First-principles data

Formula  Space group  System  Theory  Formation enthalpy [eV/atom]  expt.
tantalum niobium iodide (Ta2NbI7)  Immm  treated as non-magnetic  r2SCAN+rVV10  -0.55  -
Hg4O2BrF  P-1  -  r2SCAN+rVV10  -0.66  -
lead gallium fluoride (Pb2GaF7)  I-42d  -  GGA-PBE  -2.36  -
cadmium gold indium selenide (Cd2AuInSe4)  I-4  -  r2SCAN+rVV10  -0.52  -
barium cobalt oxide (Ba3CoO4)  C2/c  -  r2SCAN+U  -2.47  -
VO  Cmc21  -  r2SCAN+U+rVV10  -2.12  VO (Fm-3m): formation enthalpy = -2.166 eV/atom (298 K)
rubidium sodium thorium fluoride (RbNa3Th2F12)  P3  -  r²SCAN  -3.83  -
rubidium scandium oxide (RbScO2)  P6_3/mmc  -  r²SCAN  -2.94  -
potassium gold telluride (KAuTe)  P6_3/mmc  -  rev-vdW-DF2  -0.66  -
V5Si3N  P6_3/mcm  -  r²SCAN  -0.78  -
potassium beryllium phosphide (K2BeP2)  Cmc2_1  -  r2SCAN+rVV10  -0.55  -
Cu2SiS3  Imm2  -  r2SCAN+rVV10  -0.54  -
FeCl4  Cmmm  -  r2SCAN+rVV10  -0.82  -
SiC  R-3m  -  GGA-PBE  -0.13  SiC (cubic, beta, F-43m): formation enthalpy = -65.3 kJ/mol, or -0.338 eV/atom (298.15 K)
uranium copper arsenide (UCuAs2)  P4/nmm  -  r²SCAN  -0.71  -
BaMn(CO3)2  R-3  -  r2SCAN+U  -2.18  -
L21 InAg2Dy  -  -  r²SCAN  -0.42  -
BaNiNpN3  Cmcm  -  r²SCAN  -0.98  -
cesium magnesium hydride (Cs2MgH4)  I4/mmm  -  r²SCAN  -0.33  -
cesium nickel iodide (CsNiI3)  P6_3/mmc  -  r2SCAN+rVV10  -0.92  -
copper manganese oxide (Cu3MnO4)  P4_2/mmc  -  r2SCAN+U  -1.07  -
iron vanadium oxide (FeVO3)  Pnma  -  r2SCAN+rVV10  -2.18  -
cesium silver scandium iodide (Cs2AgScI6)  Fm-3m  -  r2SCAN+rVV10  -1.36  -
Mg2SiO4  Fddd  -  r²SCAN  -2.98  Mg2SiO4 (Pnma): formation enthalpy = -2174 kJ/mol, or -3.2189 eV/atom (298 K)